crystal, space group, theory, modulus of rigidity (Hill average) [GPa], Young's modulus (Voigt–Reuss–Hill average) [GPa], C11 [GPa], C12 [GPa], C13 [GPa], C33 [GPa]
SnIn4Se7, P-3m1, r2SCAN+rVV10, 18.27, 47.42, 92.78, 40.84, 20.93, 40.52